{"formula": "clean Ru(0001)", "case": "reaction Ru(chd)(CO)3 → Ru(chd)(CO)2* + CO* (Ru(chd)(CO)3 = tricarbonyl(1,3-cyclohexadiene)ruthenium) at a full inhibitor layer of ethanol (bound by EtOH → C2H5O* + ½ H2; 5.7 per nm²), less one molecule per cell,, surface cell area 1.57 nm²", "xc": "rev-vdW-DF2//r2SCAN+rVV10", "remark": "not checked against measurements; the inhibitors move aside, over an unknown barrier; the top may be a constrained point on the way into the layer", "ΔE‡ relative to the separated reactants [eV]": 0.65, "E_TS(inhibited) − E_TS(uninhibited), each at its best site [eV]": 4.09}
{"formula": "Sc-substituted polar orthorhombic Hf0.5Zr0.5O2 with Sc on 6.25% of cation sites and 1.56% of the O sites vacant to compensate it", "case": "Hf15Zr15Sc2O63 SQS supercell, one configuration, matched to the polar phase's (111) plane at -3% biaxial strain, own lowest-energy orientation", "xc": "r2SCAN+rVV10", "Q_Bader(Sc), mean [e]": 2.11, "Q_Bader(Hf), mean [e]": 2.72, "Q_Bader(Zr), mean [e]": 2.68, "Q_Bader(O), mean [e]": -1.35}
{"formula": "F_O in amorphous In-Ga-Zn-O (In:Ga:Zn = 3:1:2)", "case": "arithmetic mean of 3 sites, each with 2 In and 1 Zn adjacent to the defect anion, E_F at the CB edge, μ set by ½F2 and ½O2", "xc": "DFT-HSE06", "remark": "a learned potential made the glass; not checked against measurements; some sites trap no further electrons", "E^f (q = +1) [eV]": -1.00}
{"formula": "gas-phase negative ion formation via e⁻ + SnH2(CF3) → SnH(CF3) + H⁻", "xc": "CCSD(T)//ωB97X-D3(BJ)", "remark": "not checked against measurements", "reaction threshold energy from thermochemistry at 0 K [eV]": 1.14}
{"formula": "the gas-phase dissociative electron attachment e⁻ + SnMe2F → SnMeF⁻ + CH3", "xc": "B2GP-PLYP-D3(BJ)//ωB97X-D3(BJ)", "remark": "not checked against measurements", "reaction threshold energy from thermochemistry at 0 K [eV]": 0.35}
{"formula": "baddeleyite-type hafnium oxide", "case": "substitutional Co impurity at the Hf site, charge +2, spin 3/2, about C1 symmetry, nucleus: Co with 6 O at 1.84 to 1.97 Å, part of the defect and with the most spin", "xc": "PBEsol on HSE06 geometries", "remark": "transition-metal guests' couplings missed their lab check; a lower, rearranged state exists; the ground state is unsure; another electronic state than HSE06's; the orbital term is left out, and may be large", "one-third of the trace of the ⁵⁹Co hyperfine tensor [MHz]": -63.2, "⁵⁹Co anisotropic HFCC T (A_∥ = a_iso + 2T) [MHz]": 25.5}
{"formula": "gas-phase formation of SiH3⁺ from Bi(SiH3)⁺ by elimination of atomic Bi", "xc": "ωB97M-V//ωB97X-D3(BJ)", "remark": "not checked against measurements", "energy change on dissociation at 0 K [eV]": 2.52}
{"formula": "hydrogenated amorphous silicon carbonitride (SiCN:H) with 39% H (modelled as Si36N22C28H54)", "case": "reaction Si-H + H2 → Si-H + H2 of one molecule with one Si-H bond, at one 1.5 Å bond picked as typical, with the attacked Si bonded to 1 H, 1 N and 2 C, and the leaving H to 1 Si, in the product", "xc": "r2SCAN+rVV10", "remark": "the glass is a bond-switching model", "atoms-in-molecules (AIM) charge on the Si undergoing attack [e]": 2.83, "QTAIM charge of the molecule's attacking H atom [e]": -0.68}
{"formula": "copper dialuminide", "sg": "I4/mcm", "case": "Al lattice sites left vacant at random, 6.2 defects per 100 lattice sites, i.e. 9% of the Al sublattice", "xc": "DFT-PBEsol", "d_min(Cu–Cu) [Å]": 2.32, "shortest Cu–Al distance [Å]": 2.46, "d_min(Al–Al) [Å]": 2.65}
{"formula": "InGaZnO4 with an amorphous structure", "case": "O atom (of a hydroxyl; neighbours Ga at 2.01 Å (which has 5 O), In at 2.18 Å (4 O); H at 0.986 Å; 0.99 Å from the defect) at interstitial H (charge -1; as a hydroxyl; nearest metals Zn at 2.3 Å, Ga at 2.3 Å, In at 2.6 Å, Ga at 2.7 Å and Ga at 3.2 Å)", "xc": "HSE06 ΔSCF on r2SCAN geometries", "remark": "a learned potential made the glass; it may ionize in a larger cell; metals trap two of the electrons, and in HSE06 such forms are almost never as stable as charge +1; includes a lasting rearrangement of the glass; without the cell's charged background, about 0.2 eV higher per unit of positive charge", "O 1s core-level shift (CLS) from the mean O binding energy in the pristine film [eV]": 0.88}
{"formula": "an O vacancy in amorphous In-Ga oxide (In:Ga = 3:1)", "xc": "DD-PBE0", "remark": "a learned potential made the glass; not checked against measurements", "σ_sites of the minimum single-hop vacancy hopping barrier, q = +2 [eV]": 0.22}
{"formula": "fluorinated (10-10)-oriented wurtzite ZnO, fluorine areal density 11.9×10¹⁴ cm⁻²", "case": "ligand transfer F* + SiCl(CH3)3 → Cl* + SiF(CH3)3, which hands Cl to a top Zn atom (originally bonded to 4 F and 1 O), 1.34 nm² supercell", "xc": "transition-state theory on HSE06-D3(BJ)//r2SCAN+rVV10", "remark": "r2SCAN+rVV10 missed its lab check on barriers; the surface is metastable, as it has a lower form", "common logarithm of the elementary-step rate constant in s⁻¹ at 150 °C, referenced to the adsorbed state": 4.0, "common logarithm of the elementary-step rate constant in s⁻¹ at 250 °C, referenced to the adsorbed state": 5.6, "common logarithm of the elementary-step rate constant in s⁻¹ at 350 °C, referenced to the adsorbed state": 6.7}
{"formula": "bare Co(0001)", "case": "3-hexyne adsorbed, 0.84 nm² cell", "xc": "optB88-vdW//r2SCAN+rVV10", "remark": "not checked against measurements", "adsorption energy of the intact molecule, negative when bound [eV]": -2.82}
{"formula": "gaseous GeCl3(NEtMe)", "case": "name: trichloro(ethylmethylamino)germane", "xc": "B2GP-PLYP-D3(BJ)//ωB97X-D3(BJ)", "remark": "not checked against measurements; the ion is at best metastable", "first adiabatic ionization energy [eV]": 8.36}
{"formula": "Ge–Ge bond cleavage by water in the Ge cluster model GeH(OH)2-GeH3 in the aqueous phase", "case": "+3 explicit H2O, pure H2O, direct, no adduct", "xc": "B3LYP-D4/C-PCM", "remark": "this method missed its lab check; ωB97M-V's barriers for Ge and SiGe are far above those from measured etch rates", "free energy difference at 25 °C between the two points that fix the ωB97M-V barrier (upper minus lower) [kJ/mol]": 143.9}
{"formula": "wurtzite Al0.75Sc0.25N doped with 8.33% La on the cation sites", "case": "(0001) film, equibiaxial strain -3%, one SQS realization (Al32Sc12La4N48), lowest unconstrained path found for polarization switching in 48 f.u.", "xc": "r2SCAN+rVV10", "volume per cation at the transition state [Å3]": 23.84, "transition-state c/a ratio": 1.691, "calculated band gap E_g (at the transition state) [eV]": 2.87}
{"formula": "GaF3(01-12) surface at a six-coordinate site", "case": "ligand transfer F* + AlCl(CH3)2 → Cl* + AlF(CH3)2, which hands Cl to a top Ga atom (originally bonded to 6 F), 2.01 nm² supercell", "xc": "transition-state theory on ωB97M-V//r2SCAN+rVV10", "remark": "r2SCAN+rVV10 missed its lab check on barriers; a higher saddle may lie on the way; a lower path may exist; the products lie above the transition state", "log10(k [s⁻¹]) from the initial minimum at 150 °C": 0.9, "log10(k [s⁻¹]) from the initial minimum at 250 °C": 3.1, "log10(k [s⁻¹]) from the initial minimum at 350 °C": 4.6}
{"formula": "antipolar orthorhombic (Pbca) Hf0.5Zr0.5O2 with Ge on 6.25% of the cation sites", "case": "clamped to the polar phase's (111) plane at -1% biaxial strain, in its own lowest orientation, one quasi-random Hf15Zr15Ge2O64 cell", "xc": "DFT-PBEsol", "remark": "not checked against measurements", "minimum pseudocubic lattice parameter [Å]": 4.990, "second-longest pseudocubic lattice parameter [Å]": 5.030, "longest pseudocubic lattice parameter [Å]": 5.213}
{"formula": "bromellite (beryllium oxide)", "case": "substitutional P impurity at the O site, uncharged, spin magnetic moment 1 μ_B", "xc": "DFT-HSE06", "remark": "its small supercell probably lowers the symmetry; from a small supercell, whose images affect the defect strongly", "P self-force constant along the softest principal axis [eV/Å²]": 13.6, "middle eigenvalue of the on-site force-constant matrix of P [eV/Å²]": 26.8, "on-site IFC of P (stiffest axis) [eV/Å²]": 27.7}
{"formula": "gaseous AlCl(SH)", "case": "name: chloro(sulfanyl)aluminium", "xc": "ωB97X-D3(BJ)", "zero-point vibrational energy [eV]": 0.301}
{"formula": "substrate-free ZrO2 film 7 cation layers thick, cut parallel to the (110) plane of the monoclinic P21/c crystal", "case": "no adsorbates", "xc": "r2SCAN+rVV10", "remark": "not checked against measurements", "mean cation Bader charge Q_B in cation layer 1 from the higher-vacuum-level side [e]": 2.58, "mean cation Bader charge Q_B in cation layer 2 from the higher-vacuum-level side [e]": 2.66, "mean cation Bader charge Q_B in cation layer 3 from the higher-vacuum-level side [e]": 2.68, "mean cation Bader charge Q_B in cation layer 4 from the higher-vacuum-level side [e]": 2.67, "mean cation Bader charge Q_B in cation layer 5 from the higher-vacuum-level side [e]": 2.67, "mean cation Bader charge Q_B in cation layer 6 from the higher-vacuum-level side [e]": 2.65}
{"formula": "substitutional N on the O site in amorphous In-Zn-O (In:Zn = 2:1)", "case": "O site, host d(O–In) = 2.09, 2.22, 2.25 Å and d(O–Zn) = 2.47 Å, E_F = E_CBM, μ = ½E(N2) and ½E(O2)", "xc": "HISS", "remark": "a learned potential made the glass; not checked against measurements, and a related check on crystals missed; one site in one model; includes a lasting rearrangement of the glass", "E^f (q = -1) [eV]": 3.53}
{"formula": "diamond cubic silicon", "case": "H interstitial defect next to an O interstitial defect, charge 0, spin 1/2, about Cs symmetry, nucleus: O with 2 Si at 1.62 to 1.65 Å, part of the defect, 2.99 Å from the atom with the most spin", "xc": "DFT-HSE06", "remark": "this charge is never the stable one; probably depends on the cell's size", "¹⁷O hyperfine coupling (A_xx + A_yy + A_zz)/3 [MHz]": -8.95, "electron–nuclear dipolar coupling constant T for ¹⁷O (A∥ = A_iso + 2T) [MHz]": -0.10, "¹⁷O quadrupole coupling constant [MHz]": -4.66, "asymmetry parameter of the electric-field-gradient (EFG) tensor": 0.60, "Voronoi spin population of the atom [electrons]": 0.014, "atomic s spin population ρ_s (PAW sphere) [electrons]": 0.001}
{"formula": "interstitial H in amorphous In-Ga-Zn oxide (In:Ga:Zn = 1:3:6)", "case": "154-atom sample no. 4", "xc": "DFT-r2SCAN", "remark": "a learned potential made the glass; not checked against measurements; the RPA puts such levels lower in energy; the trap may ionise in a larger cell", "CTL (+1/-1) depth from the CBM, most stable site at each charge [eV]": -0.13}